Calculated properties

monoclinic HfO2 (space group P21/c), C on O's site next to Zr on Hf's site, charge +3, spin 1/2, on the O site with 3 Hf at a mean 2.08 Å, about C1 symmetry, nucleus: O with 1 C at 1.40 Å and 3 Hf at 2.19 to 2.60 Å, 1.4 Å from the atom with the most spin / HSE / isotropic ¹⁷O hyperfine coupling a: -10.7 MHz / axial ¹⁷O hyperfine coupling b (A∥ = a + 2b): -15.6 MHz / quadrupole coupling eQVzz/h of ¹⁷O: -7.98 MHz / field-gradient asymmetry η: 0.62 / net spin on the atom (in its Voronoi cell): 0.095 electrons / net s spin on the atom (in its PAW sphere): 0.002 electrons